[G0W0@ωB97X-D3(BJ)//ωB97X-D3(BJ)] gaseous MoF5(NiPr2), name: (diisopropylamido)pentafluoromolybdenum (remark: not checked against measurements): BE of occupied level 1 (levels counted from the highest, degeneracies grouped) = 10.3 eV, BE of occupied level 2 (levels counted from the highest, degeneracies grouped) = 12.0 eV, BE of occupied level 3 (levels counted from the highest, degeneracies grouped) = 12.9 eV, BE of occupied level 4 (levels counted from the highest, degeneracies grouped) = 13.5 eV, BE of occupied level 5 (levels counted from the highest, degeneracies grouped) = 13.5 eV, BE of occupied level 6 (levels counted from the highest, degeneracies grouped) = 13.5 eV
[G0W0@ωB97X-D3(BJ)//ωB97X-D3(BJ)] gaseous AsH(OH), name: hydrido(hydroxo)arsenic (remark: not checked against measurements): BE of occupied level 1 (levels counted from the highest, degeneracies grouped) = 8.4 eV, BE of occupied level 2 (levels counted from the highest, degeneracies grouped) = 10.7 eV, BE of occupied level 3 (levels counted from the highest, degeneracies grouped) = 11.2 eV, BE of occupied level 4 (levels counted from the highest, degeneracies grouped) = 12.3 eV, BE of occupied level 5 (levels counted from the highest, degeneracies grouped) = 13.2 eV, BE of occupied level 6 (levels counted from the highest, degeneracies grouped) = 13.9 eV
[G0W0@ωB97X-D3(BJ)//ωB97X-D3(BJ)] gaseous Hf(SH), name: (sulfanyl)hafnium (remark: not checked against measurements): BE of occupied level 1 (levels counted from the highest, degeneracies grouped) = 6.6 eV, BE of occupied level 2 (levels counted from the highest, degeneracies grouped) = 6.8 eV, BE of occupied level 3 (levels counted from the highest, degeneracies grouped) = 7.4 eV, BE of occupied level 4 (levels counted from the highest, degeneracies grouped) = 10.1 eV, BE of occupied level 5 (levels counted from the highest, degeneracies grouped) = 11.2 eV, BE of occupied level 6 (levels counted from the highest, degeneracies grouped) = 13.9 eV
[G0W0@ωB97X-D3(BJ)//ωB97X-D3(BJ)] gaseous Mo(NtBu)Cl, name: (tert-butylimido)chloromolybdenum (remark: not checked against measurements): BE of occupied level 1 (levels counted from the highest, degeneracies grouped) = 8.1 eV, BE of occupied level 2 (levels counted from the highest, degeneracies grouped) = 9.0 eV, BE of occupied level 3 (levels counted from the highest, degeneracies grouped) = 10.2 eV, BE of occupied level 4 (levels counted from the highest, degeneracies grouped) = 10.3 eV, BE of occupied level 5 (levels counted from the highest, degeneracies grouped) = 11.3 eV, BE of occupied level 6 (levels counted from the highest, degeneracies grouped) = 11.6 eV
[G0W0@ωB97X-D3(BJ)//ωB97X-D3(BJ)] gaseous GaMeBr2, name: dibromo(methyl)gallium: BE of occupied level 1 (levels counted from the highest, degeneracies grouped) = 10.6 eV
[G0W0@ωB97X-D3(BJ)//ωB97X-D3(BJ)] gaseous BiBr3, name: bismuth tribromide: BE of occupied level 1 (levels counted from the highest, degeneracies grouped) = 10.2 eV
[G0W0@ωB97X-D3(BJ)//ωB97X-D3(BJ)] gaseous WCl3(NH2), name: amidotrichlorotungsten (remark: not checked against measurements): BE of occupied level 1 (levels counted from the highest, degeneracies grouped) = 7.7 eV, BE of occupied level 2 (levels counted from the highest, degeneracies grouped) = 8.3 eV, BE of occupied level 3 (levels counted from the highest, degeneracies grouped) = 11.0 eV, BE of occupied level 4 (levels counted from the highest, degeneracies grouped) = 11.1 eV, BE of occupied level 5 (levels counted from the highest, degeneracies grouped) = 11.4 eV, BE of occupied level 6 (levels counted from the highest, degeneracies grouped) = 11.7 eV
[G0W0@ωB97X-D3(BJ)//ωB97X-D3(BJ)] gaseous PbF4, name: lead tetrafluoride: BE of occupied level 1 (levels counted from the highest, degeneracies grouped) = 15.5 eV